1. diamond cubic elemental silicon in Fd-3m, C–vacancy pair (V_Si–C_Si), charge -1, spin 1/2, about Cs symmetry, nucleus: Si with 4 Si at 2.35 to 2.36 Å, 5.88 Å from the atom with the most spin: PBEsol on HSE06 geometries (remark: the isotropic part lacks core polarization) isotropic ²⁹Si hyperfine coupling a -15.5 MHz, axial ²⁹Si hyperfine coupling b (A∥ = a + 2b) -1.82 MHz
2. 4H-carborundum in P6₃mc, Ti interstitial defect (Tiᵢ), 4H polytype, charge 0, spin 1, about Cs symmetry, nucleus: Si with 4 C at 1.86 to 1.98 Å and 1 Ti at 2.45 Å, 2.45 Å from the atom with the most spin, mean of 2 alike: PBEsol on HSE06 geometries (remark: the ground state is unsure; the isotropic part lacks core polarization) isotropic ²⁹Si hyperfine coupling a 4.58 MHz, axial ²⁹Si hyperfine coupling b (A∥ = a + 2b) 0.76 MHz